Simulation summary

DFT-r2SCAN predicts that Sc₂O₃ in R-3c, #167 (at 300 kelvin) has a frequency below which heat is carried in 100 nm grains (50%) of 136 cm-1 and a frequency below which heat is carried in 100 nm grains (90%) of 321 cm-1.
DFT-r2SCAN predicts that Cr₅MgSe₈ in F-43m, #216 (at 600 kelvin) has a frequency below which heat is carried in 100 nm grains (50%) of 48 cm-1 and a frequency below which heat is carried in 100 nm grains (90%) of 119 cm-1.
r²SCAN+U predicts that MgMnSi2O6 in C2/c (at 600 K) has a frequency below which heat is carried in 100 nm grains (50%) of 114 cm-1 and a frequency below which heat is carried in 100 nm grains (90%) of 534 cm-1.
DFT-r2SCAN predicts that double perovskite RuErSr₂O₆ (at 300 kelvin) has a frequency below which heat is carried in 100 nm grains (50%) of 70 cm-1 and a frequency below which heat is carried in 100 nm grains (90%) of 199 cm-1.